Simulation summary

BaYF$_5$ (C2/c), Se replacing F (Se$_\text{F}$) (2-fold site), 1-in-20 replacement
functional: r2SCAN+D3(BJ)-ATM
total magnetic moment per cell: 1 μ_B
maximum site-projected spin moment: 0.709 μ_B

rhombohedral indium monoselenide, Cr replacing Se (Cr$_\text{Se}$) (site 2 of 2), 1-in-14 replacement
functional: r2SCAN+rVV10
total magnetic moment per cell: 4 μ_B
maximum site-projected spin moment: 4.122 μ_B

Mg$_2$CuAs$_2$O$_8$ (P$\bar{1}$), neutral interstitial F (F$_\text{i}$), simulation box of 26 atoms
functional: mTASK
total magnetic moment per cell: 1.001 μ_B
maximum site-projected spin moment: 0.700 μ_B

Li3PS4 (Pmn21), Sb substituting for S (site 1 of 3), 1 in 16
functional: r2SCAN+rVV10
total magnetic moment per cell: 1 μ_B
maximum site-projected spin moment: 0.337 μ_B

ZrTiSnS6 (P3m1), Ta substituting for Ti, 1 in 4
functional: LDA
remark: doubtful
total magnetic moment per cell: 0.260 μ_B
maximum site-projected spin moment: 0.057 μ_B

Si$_2$CN$_4$ (Pc), Cr replacing Si (Cr$_\text{Si}$), 1-in-8 replacement
functional: TASK
total magnetic moment per cell: 2.002 μ_B
maximum site-projected spin moment: 2.096 μ_B

intermetallic Ti2WAgAl8 (P4mm), substitutional cadmium on the aluminum site (next to 8 Al and 4 W), 1 of 16 replaced
functional: MS0
remark: doubtful: a missing or small moment may come from starting with too little spin, or none
total magnetic moment per cell: 0.001 μ_B
maximum site-projected spin moment: 0.000 μ_B

NaBaCoH$_6$ (F$\bar{4}$3m), Y replacing Ba (Y$_\text{Ba}$), 1-in-4 replacement
functional: r2SCAN+rVV10
remark: doubtful: the moment doesn't fit the electron count, so bands are partly filled on this k-mesh
total magnetic moment per cell: 0.556 μ_B
maximum site-projected spin moment: 0.097 μ_B